DFT results

Within the Wannier-Mott model (on r²SCAN's masses and permittivity), Mg2CdTe3 (Cc, #9) (remark: by the Wannier-Mott model) is found to have a binding energy of the lowest singlet exciton on G0W0's levels of 0.052 eV.